First-principles data

amorphous InGaZnO_x (In/Ga/Zn molar ratio 1/3/2), Ga atom (neighbours O at 1.80, 1.83 and 1.89 Å; nearest metal Ga at 3.17 Å; 1.89 Å from the defect) with the most spin in its sphere at an O vacancy (charge +1; the missing O was bonded to 2 Ga and 1 Zn; nearest metals Ga at 1.9 Å, Zn at 2.0 Å, Ga at 2.2 Å, Ga at 3.7 Å and Zn at 3.9 Å) by LAK on r2SCAN geometries (remark: a learned potential made the glass; this form is never the stable one in HSE06) → net s spin on the atom (in its PAW sphere) 0.043 electrons, net p spin on the atom (in its PAW sphere) 0.066 electrons, net d spin on the atom (in its PAW sphere) 0.008 electrons
FE KNbO3 (tetragonal, P4mm, (001) orientation) contacted on both sides by VN(001) electrodes shorted together, 17 cation planes thick, ending in NbO2, rock-salt VN strained to fit the film, abrupt single-domain model by RPBE on r2SCAN+rVV10 geometries (remark: the same calculation in HSE06 missed its lab check; sensitive to the k-mesh; carriers spilled into the film in r2SCAN+rVV10, so barriers and fields reflect a pinned band edge, not the interface) → electron barrier (interface that the polarization points away from) -0.35 eV, electron barrier (interface that the polarization points toward) -0.38 eV, hole barrier (interface that the polarization points away from) 1.99 eV, hole barrier (interface that the polarization points toward) 2.02 eV
antipolar Pbca-ZrO2 with 3.12% of the host cations replaced by magnesium and 1.56% of the oxygen sites left vacant to compensate, polar-phase (001) in-plane lattice, ε_∥ = +1%, this phase in its lowest-energy epitaxial orientation, single quasirandom Zr31MgO63 supercell by r2SCAN+rVV10 → mean Bader charge of Mg 1.77 e, mean Bader charge of Zr 2.69 e, mean Bader charge of O -1.35 e
the gas-phase ion-pair formation e⁻ + SnMe2(OMe)2 → SnMe2(OMe)⁺ + OCH3⁻ + e⁻ by PBE0-D3(BJ)//ωB97X-D3(BJ) (remark: not checked against measurements) → thermochemical threshold energy at 0 K 8.38 eV
alpha-gallium oxide, Cl interstitial defect (Cl_i) by DFT-HSE06 (remark: a lower state may be missing; an unsure finite-size correction; the host's gap may be too narrow; this method missed its lab check) → transition level above valence band (+5/+3) 1.33 eV, transition level below conduction band (+5/+3) 3.30 eV
gas-phase insertion reaction of SiF2 with NbCl5 giving Nb(SiClF2)Cl4 by collision theory for hard spheres 5 Å across (remark: not checked against measurements; no saddle was found, and the real rate may be far lower; may be far slower at low pressure) → log10 of an upper bound on the rate constant in cm³ molecule⁻¹ s⁻¹ (100 °C, high-pressure limit) -9.5, log10 of an upper bound on the rate constant in cm³ molecule⁻¹ s⁻¹ (200 °C, high-pressure limit) -9.5, log10 of an upper bound on the rate constant in cm³ molecule⁻¹ s⁻¹ (300 °C, high-pressure limit) -9.4, log10 of an upper bound on the rate constant in cm³ molecule⁻¹ s⁻¹ (400 °C, high-pressure limit) -9.4
the gas-phase reaction Se(vinyl)2 → Se(vinyl) + vinyl by ωB97M-V//PBE0-D3(BJ) (remark: not checked against measurements) → bond dissociation enthalpy at 298 K 297.0 kJ/mol, Gibbs energy of reaction at 298 K and 1 bar 246 kJ/mol, Gibbs energy of reaction at 500 K and 1 bar 210 kJ/mol, Gibbs energy of reaction at 700 K and 1 bar 175 kJ/mol
contact between the (111) face of face-centered cubic iridium and the (110) face of MoSi2 in space group C11b, bottom-up, matched 3:1 in-plane cells, ≤ 2.2% lattice strain, aligned close-packed directions by DFT-r2SCAN (remark: an idealized interface) → interlayer spacing (between the lower Ir and the upper MoSi2) 2.18 Å, shortest Ir-Si distance (between the lower Ir and the upper MoSi2) 2.36 Å, shortest Ir-Mo distance (between the lower Ir and the upper MoSi2) 2.71 Å